Computed values

the ScSbSe(111) surface (P4/nmm, #129) was studied in r2SCAN, where its surface energy equals 0.57 J/m².

Na2ZnPbSn4 (P1, #1) (temperature: 300) was studied in r2SCAN, where its lattice thermal conductivity in its best direction at 300 K by the Boltzmann equation in r2SCAN equals 0.80 W/(m K), its mean lattice thermal conductivity with one isotope of each element at 300 K by the Boltzmann equation in r2SCAN equals 0.75 W/(m K), its share of the heat-carrying phonons' scattering that is by four-phonon collisions at 300 K by the Boltzmann equation in r2SCAN equals 12.0 %, its free path beyond which half of the heat is carried at 300 K by the Boltzmann equation in r2SCAN equals 46.3 nm, its lattice thermal conductivity along a at 300 K by the Boltzmann equation in r2SCAN equals 0.77 W/(m K) and its lattice thermal conductivity along b at 300 K by the Boltzmann equation in r2SCAN equals 0.77 W/(m K).

Within r²SCAN+U, FeTeO3 (Pnma, #62) is found to have a largest atomic moment of 3.45 μB, a magnetisation of 0.00 T and a lead of parallel spins over the best other order of -17 meV per magnetic atom.

Within r²SCAN+rVV10, CuSbTe2 (P3m1, #156) is found to have a shear modulus of 24 GPa and a Young's modulus of 62 GPa.